DFT results

Within r2SCAN, Rb2Cu3AlF12 [C2, no. 5] is found to have a largest altermagnetic splitting of 0.40 eV, a mean altermagnetic splitting of 0.054 eV and a lead of the best altermagnetic order over the best other of 0.0 meV per magnetic atom. CoMnMoO6 [P-421m, no. 113] was studied in r2SCAN+rVV10, where its largest altermagnetic splitting equals 0.31 eV, its mean altermagnetic splitting equals 0.062 eV and its lead of the best altermagnetic order over the best other equals 1.7 meV per magnetic atom. SrMgMn2Sn2 [P4/nmm, no. 129] was studied in r2SCAN, where its largest altermagnetic splitting equals 0.37 eV, its mean altermagnetic splitting equals 0.076 eV and its lead of the best altermagnetic order over the best other equals 0.8 meV per magnetic atom. GaRuO4 [I41md, no. 109] was studied in r2SCAN, where its largest altermagnetic splitting equals 0.68 eV and its mean altermagnetic splitting equals 0.146 eV. CsFeO2 [I-42d] was studied in r2SCAN+U, where its largest altermagnetic splitting equals 0.12 eV. Within r2SCAN+U, LiFeO2 [Pnnm] is found to have a largest altermagnetic splitting of 0.62 eV, a mean altermagnetic splitting of 0.135 eV and a lead of the best altermagnetic order over the best other of 88.6 meV per magnetic atom. YCrO3 [Pnma] was studied in r2SCAN+U, where its largest altermagnetic splitting equals 0.11 eV, its mean altermagnetic splitting equals 0.020 eV and its lead of the best altermagnetic order over the best other equals 3.1 meV per magnetic atom. Y2NiFeO6 [P21/c, no. 14] was studied in r2SCAN, where its largest altermagnetic splitting equals 0.31 eV, its mean altermagnetic splitting equals 0.054 eV and its lead of the best altermagnetic order over the best other equals 0.0 meV per magnetic atom. CuNi2(HPO4)2(OH)2 [P21/c] was studied in r2SCAN, where its largest altermagnetic splitting equals 0.08 eV, its mean altermagnetic splitting equals 0.012 eV and its lead of the best altermagnetic order over the best other equals 1.2 meV per magnetic atom. La2ScCrO6 [C2/c, no. 15] was studied in r2SCAN, where its largest altermagnetic splitting equals 0.25 eV, its mean altermagnetic splitting equals 0.027 eV and its lead of the best altermagnetic order over the best other equals 8.0 meV per magnetic atom. KFeO2 [I-42d] was studied in r2SCAN+U, where its largest altermagnetic splitting equals 0.14 eV and its lead of the best altermagnetic order over the best other equals 69.1 meV per magnetic atom. Within r2SCAN+U, Sr2Co2O5 [Pnma] is found to have a largest altermagnetic splitting of 0.11 eV, a mean altermagnetic splitting of 0.019 eV and a lead of the best altermagnetic order over the best other of 21.3 meV per magnetic atom. LiMnVCl6 [Pnn2, no. 34] was studied in r2SCAN+U, where its largest altermagnetic splitting equals 0.23 eV, its mean altermagnetic splitting equals 0.035 eV and its lead of the best altermagnetic order over the best other equals 0.6 meV per magnetic atom. Sr2CuO2F2 [Cmce] was studied in r2SCAN, where its largest altermagnetic splitting equals 0.01 eV, its mean altermagnetic splitting equals 0.001 eV and its lead of the best altermagnetic order over the best other equals 0.0 meV per magnetic atom. ZnMnCrO4 [C2/c, no. 15] was studied in r2SCAN, where its largest altermagnetic splitting equals 0.24 eV, its mean altermagnetic splitting equals 0.047 eV and its lead of the best altermagnetic order over the best other equals 11.7 meV per magnetic atom. TiTcO4 [I41md, no. 109] was studied in r2SCAN+U, where its largest altermagnetic splitting equals 0.62 eV and its mean altermagnetic splitting equals 0.128 eV.